With SevenNet-0+D3(BJ) (machine-learned potential), we obtain for Pt2ZnCdF12 (P-1, no. 2) ((001) plane strained biaxially by -4.5%, remaining dimensions unchanged) an energy relative to the unstrained structure of 15.49 meV atom⁻¹ and a mean biaxial stress (tension positive) of -4.542 GPa.
Calculations on NaInCl4 (R-3m) with PBEsol+D3(BJ) (remark: doubtful) yield a hole conductivity effective mass (directional harmonic mean) of 1.636 m0.
Measurements on FePd3 (Cu3Au type, Pm-3m) find an ordered moment of 2.72 μB (for Fe, ordered state). With PW91, we obtain for FePd3 (C2/m, no. 12) a near-Fermi-level density of states (DOS, window half-width ≈ 0.2 eV) of 0.914 states/eV per atom, a ⟨vF⟩ of 3.340 10⁵ m/s, a spin polarization ratio near the Fermi energy of -61.12 % and a maximum spin magnetic moment on a single atom of 3.077 Bohr magnetons.
Calculations on NbTaO5 (Pmn21, no. 31) with PBEsol+U yield an effective mass of electrons of 0.51 m0.